hexagonal ZnS in P6_3/mmc / PBEsol / ΔE relative to the ZB phase 294.5 meV atom⁻¹
cubic LiWO3 in Pm-3m / PBE (remark: doubtful) / density of states within about 0.2 eV of the Fermi energy 0.201 states/eV per atom